{"compound": "HfRh2AsP", "space_group": "P3m1", "system": "3 + 3 superlattice", "method": "r2SCAN", "average DOS within approximately ±0.4 eV of the Fermi level [states/eV per atom]": 0.472}
{"compound": "Cu2Ni2InSb", "space_group": "Imm2", "system": "1 + 1 superlattice", "method": "vdW-DF-cx", "average DOS within approximately ±0.4 eV of the Fermi level [states/eV per atom]": 0.685}
{"compound": "In4Rh2YLa", "space_group": "C2/m, monoclinic", "system": "(2,2) superlattice", "method": "r2SCAN", "average DOS within approximately ±0.4 eV of the Fermi level [states/eV per atom]": 0.469}
{"compound": "LaNbVSi2C", "space_group": "P4/mmm", "system": "2 + 2 superlattice", "method": "PBEsol", "average DOS within approximately ±0.4 eV of the Fermi level [states/eV per atom]": 0.597}